First-principles data

Calculations on Cr$_3$C(010) on top of SnSe(010) [Cmcm] with r2SCAN+rVV10 yield a shortest nearest-neighbor distance across the interface of 2.41 Å and an interface dipole of 1.07 eV.

With r2SCAN+rVV10, we obtain for Na(110) on top of ZrB$_2$(11$\bar{2}$0), lattice match 3 a work of separation per unit area of 1.66 J m-2, a shortest nearest-neighbor distance across the interface of 2.73 Å and a work function of Na minus that of ZrB$_2$ of -1.22 eV.

With r2SCAN+rVV10 with HSE06 band edges, we obtain for Sr$_3$V$_2$O$_8$(0001) on Ge(100) a ΔE$_v$ (Sr$_3$V$_2$O$_8$ relative to Ge) of -4.03 eV and a ΔE$_c$ (Sr$_3$V$_2$O$_8$ relative to Ge) of 0.531 eV.

With r2SCAN+rVV10 with HSE06 band edges, we obtain for Fm-3m Cs2SnCl6(110) on F-43m InP(110) a ΔE$_v$ (Cs$_2$SnCl$_6$ relative to InP) of -2.46 eV and a ΔE$_c$ (Cs$_2$SnCl$_6$ relative to InP) of 0.0752 eV.